{"compound": "BrCs2F3Sn", "space_group": "I4mm, #107", "method": "LDA", "me* [m_0]": 1.27}
{"compound": "ordered Ba0.5Sr0.5SO4", "space_group": "P-3m1, #164", "method": "r2SCAN", "me* [m_0]": 0.68}
{"compound": "Mg2Nb2O7", "space_group": "C2/m, #12", "method": "r2SCAN", "me* [m_0]": 1.98}
{"compound": "BiCa2LaO6", "space_group": "C2/m, #12", "method": "r2SCAN", "me* [m_0]": 0.59}